CaF2(111), top Ca atom (originally bonded to 7 F) carrying 2 Me2amd (the surface has 2 F fewer; Me2amd = N,N'-dimethylacetamidinate), 1.52 nm² surface cell by r²SCAN+rVV10 (remark: a state may be metastable) => Bader atomic charge of Ca 1.67 e, total net charge on the ligands (Bader) -1.57 e, outward atomic displacement of Ca 0.18 Å, shortest calcium–surface bond length 2.30 Å, no. of Ca-surface bonds left 5
(100)-oriented CaO with a clean surface, top Ca atom (originally bonded to 5 O) carrying 2 OCH3 (the surface has 2 H on its O atoms), 1.37 nm² surface cell by r²SCAN+rVV10 => Bader atomic charge of Ca 1.58 e, total net charge on the ligands (Bader) -1.61 e, outward atomic displacement of Ca 0.36 Å, shortest calcium–surface bond length 2.33 Å, no. of Ca-surface bonds left 5